{"compound": "Mo1 O6 W1", "space_group": "P4mm", "system": "(001) biaxial strain, ε = -0.8%", "method": "PBE", "V/N [Å³ per atom]": 14.4}